{"formula": "a-SiO2 surface at a coverage of 4.1 F nm⁻²", "case": "etch step (*O)SiF3 + FNO(g) → *ONO + SiF4(g) (FNO breaking the last Si-O back bond; once the site has reacted with 1 HF), at the Si that starts bonded to F at 1.56, F at 1.57, F at 1.57 and O at 1.61 Å, whose 1.61 Å bond breaks, 1.45 nm² cell", "xc": "transition-state theory on HSE06-D3(BJ)//r²SCAN+rVV10 with a ωB97M-V cluster correction", "remark": "r2SCAN+rVV10 missed its lab check on barriers; a lower path may exist; one patch of a glass that a learned potential made; one site of one small amorphous model; the surface is metastable, as it has a lower form", "common logarithm of the rate in s⁻¹ per empty site for crossing the barrier from the gas at 1 Torr and 25 °C": -6.0, "common logarithm of the rate in s⁻¹ per empty site for crossing the barrier from the gas at 1 Torr and 250 °C": -3.2, "common logarithm of the rate in s⁻¹ per empty site for crossing the barrier from the gas at 1 Torr and 600 °C": -1.5, "decadic logarithm of the barrier-crossing rate constant in s⁻¹ from the adsorbed state at 25 °C": 1.9, "decadic logarithm of the barrier-crossing rate constant in s⁻¹ from the adsorbed state at 250 °C": 5.4}
{"formula": "otherwise Cl-covered Si(001)-2×1", "case": "reaction SiH3CH3(g) → SiH2CH3* + H* (dissociative adsorption) at the two atoms of one dimer (bare Si and bare Si), 2.36 nm² cell", "xc": "transition-state theory on HSE06-D3(BJ)//r²SCAN+rVV10", "remark": "r2SCAN+rVV10 missed its lab check on barriers", "lg(r/s⁻¹) per free surface site, gas → TS, 1 Torr, 800 °C": 4.3, "lg(r/s⁻¹) per free surface site, gas → TS, 1 Torr, 1000 °C": 4.0, "log k (base 10, s⁻¹) referenced to the adsorbed state, T = 400 °C": 10.4, "log k (base 10, s⁻¹) referenced to the adsorbed state, T = 600 °C": 10.9, "log k (base 10, s⁻¹) referenced to the adsorbed state, T = 800 °C": 11.2, "log k (base 10, s⁻¹) referenced to the adsorbed state, T = 1000 °C": 11.4}